Calculated properties

| formula | space group | theory | magnetic moment [μB per atom] |
|---|---|---|---|
| orthorhombic Ta3TiB4 | Pmm2 | r2SCAN meta-GGA | 0.0 |
| cubic Sn2FeLa6 | Fm-3m | r2SCAN meta-GGA | 0.0 |